HSE06 on r2SCAN+rVV10 geometries gives vacancy-compensated antipolar Pbca-ZrO2 (12.5 cation% La, 6.25 cation% Ti, 3.12% of O sites vacant) (cell and ions relaxed to zero stress, single Zr26La4Ti2O62 SQS cell) (remark: not checked against measurements; the polar phase is strongly distorted) a total energy difference with respect to the polar Pca2_1 polymorph of -14.2 meV per formula unit.
ωB97M-V/SMD//B3LYP-D4 with no outer waters gives aqueous [WO2(C4H4O6)(OH)]⁻ (distorted octahedral, singlet, ligand bound by 1 alcohol O and 2 carboxyl O, protonated at alcohol O and carboxyl O; ligand, in any protonation state: L-tartrate) a Wiberg bond order from W to the ligand's alcohol O of 0.70, a smallest W–O_carboxyl WBI of 0.12, a maximum W–O(carboxyl) Wiberg bond index (WBI) of 0.33, a smallest W–O(oxo) WBI of 1.61, a highest W–oxo Wiberg bond order of 1.63 and a Wiberg bond order of the W–hydroxide bond of 0.79.
HISS predicts that the point defect Mn_i in diamond cubic Si (total magnetic moment 5 μB for q = +2 and 4 μB for q = +1) (remark: such values missed their lab check) has a reorganization energy in charge state +2, from the optimized geometry of charge state +1 of 0.09 eV, a Huang–Rhys factor in charge state +2, starting from the geometry of charge state +1 of 3.1, an accepting-mode phonon energy ħΩ for charge state +2, along the +2/+1 configuration coordinate of 30 meV, a reorganization energy in charge state +1, from the optimized geometry of charge state +2 of 0.08 eV, a Huang–Rhys factor in charge state +1, starting from the geometry of charge state +2 of 2.8 and an accepting-mode phonon energy ħΩ for charge state +1, along the +2/+1 configuration coordinate of 30 meV.
PBE0-D3(BJ)//ωB97X-D3(BJ) predicts that the gas-phase dissociative electron attachment e⁻ + SnH3(SH) → SnH2(SH) + H⁻ (remark: not checked against measurements) has a thermodynamic threshold (T = 0 K) of 2.39 eV.
CCSD(T)//ωB97X-D3(BJ) gives the gas-phase dissociation InH(OMe) → In(OMe) + H (remark: not checked against measurements) a 0 K bond dissociation energy of 0.81 eV.
scalar-relativistic PBE0 gives a two-atom system of uncharged P and Ge in free space (lowest-lying state found, measured from the free-atom dissociation limit) (remark: not checked against measurements) an interaction energy ΔE_int at 1.1 Å of 47.69 eV, an interaction energy ΔE_int at 1.2 Å of 30.56 eV, an interaction energy ΔE_int at 1.3 Å of 18.73 eV, an interaction energy ΔE_int at 1.4 Å of 10.57 eV, an interaction energy ΔE_int at 1.5 Å of 5.059 eV and an interaction energy ΔE_int at 1.6 Å of 1.451 eV.
rev-vdW-DF2//r2SCAN+rVV10 predicts that the etch step (*O)2Si(OH)2 + H2O(g) + H2O(g) → (*O)Si(OH)3 + *OH + H2O(g) (H2O breaking the Si-O back bond, with a second H2O as the proton's relay) on α-quartz SiO2(0001) with 9.7 geminal silanols per nm² (1.44 nm² cell) (remark: not checked against measurements; a better way to the gas may need less) has a desorption energy E_des of the volatile product of 0.58 eV.
ωB97M-V/SMD//B3LYP-D4 predicts that the first intermediate in the aqueous cleavage of the Ge-O bond of Ge(OH)2F-OSiH3 (a cluster model of SiGe's oxide) by acid hydrolysis with H3O⁺ (3 further explicit waters, etchant at 1 mol/L, associative path; at this point: adduct) has a Ge–O(leaving group) Wiberg bond index of 0.73, a central Ge atomic charge (IAO) of 1.80 e and a charge of the departing O atom in the intrinsic atomic orbital basis of -0.98 e.
harmonic transition-state theory on rev-vdW-DF2 predicts that the reaction Pt(acac)2* → Pt(acac)* + acac* on Si-terminated PtSi(011) (axes b < a < c) (acac: acetylacetonate) (remark: this method missed its lab check on barriers; DFT didn't follow the whole path) has a base-10 logarithm of the forward reaction rate constant in s⁻¹ at 200 °C of 9.6, a base-10 logarithm of the forward reaction rate constant in s⁻¹ at 300 °C of 9.9, a base-10 logarithm of the forward reaction rate constant in s⁻¹ at 400 °C of 10.1, a log10 k_b (s⁻¹ per site, unit coverages) at 300 °C of -17.9 and a base-10 logarithm of the reactive sticking coefficient at 300 °C of 0.0.
PBEsol on rescaled r2SCAN geometries gives a pair of substitutional manganese atoms on the Al sublattice of Al [Fm-3m, #225] (108 atoms in the defect-free supercell) (remark: not checked against measurements; takes r2SCAN's k-mesh correction, which is too large for this functional; may not be converged with the k-mesh; only an order of magnitude, with no vibrational entropy) a log₁₀ K_pair at 100 °C (dilute-limit equilibrium ratio of pair concentration to the product of isolated-solute concentrations, all per host atom) of 2.2 and a log₁₀ K_pair at 400 °C (dilute-limit equilibrium ratio of pair concentration to the product of isolated-solute concentrations, all per host atom) of 1.7.
HSE06 on r2SCAN geometries predicts that an In atom (bonded to 5 O; to 6 O without the defect; 2.87 Å from the defect) at an O vacancy (charge +2; the missing O was bonded to 3 In and 1 Ga; nearest metals In at 2.2 Å, Ga at 2.2 Å, In at 2.4 Å, In at 2.9 Å and Zn at 3.5 Å) in amorphous InGaZnO4 (remark: such values missed their lab check, which had only other elements; a learned potential made the glass) has a ¹¹⁵In C_Q of 223 MHz.
LAK + defect scattering theory predicts that W on Ti's site in TiSi2 [Fddd] (with a the shortest axis and c the longest) (remark: not checked against measurements) has an orientationally averaged specific residual resistivity (dilute limit) of 5.65 μΩ cm per at.%.
scalar-relativistic r2SCAN predicts that a two-atom system of uncharged Se and Zr in free space (lowest electronic state found, interaction energy divided by the bare nuclear Coulomb repulsion) (remark: not checked against measurements) has a screening function of the repulsive pair potential at 0.7 Å of 0.0233, a screening function of the repulsive pair potential at 0.8 Å of 0.0163 and a screening function of the repulsive pair potential at 0.9 Å of 0.0118.
scalar-relativistic r2SCAN gives a two-atom system of uncharged Rb and Y in free space (lowest-energy spin-unrestricted solution found) an expectation value of the total spin-squared operator S² at r = 1.3 Å of 1.01, an expectation value of the total spin-squared operator S² at r = 1.4 Å of 1.01, an expectation value of the total spin-squared operator S² at r = 1.5 Å of 1.01, an expectation value of the total spin-squared operator S² at r = 1.6 Å of 2.14, an expectation value of the total spin-squared operator S² at r = 1.8 Å of 2.01 and an expectation value of the total spin-squared operator S² at r = 2 Å of 2.04.
r²SCAN gives an O atom (bonded to 3 In and 1 Zn; to 2 In and 1 Zn without the defect; 3.15 Å from the defect) at interstitial H (charge -1; as H on metal; nearest metals In at 1.7 Å, In at 2.1 Å, Zn at 2.5 Å, In at 3.2 Å and In at 3.4 Å) in amorphous 2:1:1 indium-gallium-zinc oxide (remark: not checked against measurements; a learned potential made the glass; usually not the lowest form at this charge; includes a lasting rearrangement of the glass; without the cell's charged background, about 0.2 eV higher per unit of positive charge; with the core hole its sign may differ) an O 1s BE shift (initial state only) vs. mean O BE of the defect-free film of -0.04 eV and an O 1s binding energy shift in the initial-state approximation, relative to the same atom without the defect of 0.24 eV.
r2SCAN+rVV10 predicts that wz-GaN:Ca,Sn with 12.5% Ca and 12.5% Sn as percentages of all cation sites (cell and ions relaxed to zero stress, single Ga36Ca6Sn6N48 SQS cell) has a mean Born effective charge of N, ⊥ c of -2.69 e and an average Born effective charge of N along the c axis of -2.79 e.
optB88-vdW//rev-vdW-DF2 gives bromine adatom layer on the aluminum-terminated Al3Ti(110) surface (lateral cell area: 1.4 nm²) (remark: not checked against measurements; lies above a mixture of thinner and denser layers in rev-vdW-DF2) an adlayer formation energy per adsorbate at 5.7/nm², with gas-phase Br2 as the reference state of -1.94 eV.
GGA-PBEsol predicts that an adsorbed silicon atom on the Si-terminated surface of (10-11)-oriented C40 NbSi2 (surface atoms displaced to the lowest-energy structure found in the as-cut cell) (remark: the same calculation in r2SCAN missed its lab check on pure metals' adatoms; this form of the face wouldn't be stable in equilibrium) has a diffusion barrier E_m along [010] of 0.46 eV.
r2SCAN+rVV10 predicts that C2H2 on θ = 0.25 ML O (fcc hollows, 2×2) on Ir(111) (undissociated, 0.98 molecules/nm²) (remark: not checked against measurements; a bond of the surface opens) has an E_ads (negative for stable adsorption) of -3.11 eV.
transition-state theory on RPBE//r2SCAN+rVV10 predicts that the etch step SF6(g) → 3 F (each on 2 Ag) + SF3 (near the surface, with no covalent bond to it), where the SF3 is held as a cation (SF6 breaking its S-F bond) on clean Ag(111) slab (A = 1.15 nm² per surface cell) (remark: not checked against measurements; a structure isn't fully relaxed) has a log10 of the rate in s⁻¹ at which a free site reacts over the barrier with the gas at 1 Torr, 25 °C of -4.8, a log10 of the rate in s⁻¹ at which a free site reacts over the barrier with the gas at 1 Torr, 250 °C of -0.8 and a log10 of the rate in s⁻¹ at which a free site reacts over the barrier with the gas at 1 Torr, 600 °C of 1.6.
B2GP-PLYP-D3(BJ)//ωB97X-D3(BJ) gives the gas-phase dissociative electron attachment e⁻ + InH(NEtMe) → In(NEtMe)⁻ + H (remark: not checked against measurements) a thermodynamic threshold (T = 0 K) of 0.85 eV.
DD-PBE0 gives an O vacancy in amorphous In-Ga-Zn oxide (In:Ga:Zn = 4:1:1) (174-atom sample no. 2, Fermi level at the conduction band minimum, against ½O2) (remark: a learned potential made the glass; not checked against measurements; the highest saddle's energy is only estimated; corrected for the glass's own relaxation) a sum of the lowest formation energy and the long-range migration barrier, charge +2 of 3.88 eV.
r2SCAN ΔSCF on r2SCAN+rVV10 geometries predicts that a Cl atom (bonded to Sn, and to Ru of the surface; Cl-Sn 2.73 Å, Cl-surface Ru 2.48 Å) of intact adsorbed SnCl4 on bare RuAl(110) (coverage 1.00 per nm²) (remark: its lab check passed, but had no case like this; partly dissociated, with a bond stretched by over 18%; at best metastable, as a reacted form is lower) has a Cl 2p3/2 core-level binding energy relative to E_F (calibrated against one experimental peak) of 197.91 eV.
r2SCAN ΔSCF on r2SCAN+rVV10 geometries gives a Si atom (in H2ISi; bonded to 2 H and I, and to O of the surface) of reacted SiH2I2 (split into H2ISi (on O and Zr) and I (on Zr)) on clean m-ZrO2(-111) (areal coverage of 0.75 per square nanometer) (remark: its lab check passed, but had no case like this; other products may be lower) a Si 2p3/2 BE (vs. E_vac of the adsorbate-free surface, one-point calibration to experiment) of 106.87 eV.